Task: estimate the r2SCAN+rVV10 result for the reaction Ge-Ge + H2O → Ge-OH + H-Ge of one molecule with one Ge-Ge bond in GeSe (amorphous) (at one 2.47 Å bond picked as typical, with the attacked Ge bonded to 2 Se and 2 Ge, and the leaving Ge to 2 Se and 2 Ge at angles of 91°, 102° and 151° to the bond, before the molecule comes) (remark: a learned potential made the glass).
Answer: Bader charge of the attacked Ge 0.53 e and Bader charge of the leaving Ge 0.52 e

Q: What does r2SCAN+rVV10 give for the reaction Ge-Se + HCl → Ge-Cl + H-Se of one molecule with one Ge-Se bond in GeSe2 (amorphous) (at the transition state, at one 2.4 Å Ge–Se bond picked for a low product, with the attacked Ge bonded to 4 Se, and the leaving Se to 2 Ge at 79° to the bond) (remark: a learned potential made the glass; the highest of 3 saddles)?
A: The Bader charge of the attacked Ge is 1.01 e, the Bader charge of the leaving Se is -0.16 e, the Bader charge of the molecule's Cl is -0.68 e and the Bader charge of the transferred H is 0.10 e.